Simulation summary

| compound | symmetry | case | method | remark | result |
|---|---|---|---|---|---|
| Ga6Al2P3As5 | Pm | neutral P-on-As antisite (site 2 of 5), 32-atom cell, from the pure elements | DFT-LDA | doubtful: it includes the strain energy of another functional's geometry | energy of formation -0.15 eV |
| WV₃Se₈ | No. 8 | two-dimensional (2D) nanosheet, 1 layer thick | HSEsol | - | maximum site-projected spin moment 1.398 μB |